Computed values

* trigonal CdHfCl6 (P-31c, No. 163): r²SCAN+rVV10 shifted to the HSE06 gap refractive index at 589 nm (E ⊥ c) 1.91, refractive index along the c axis at 589 nm 1.87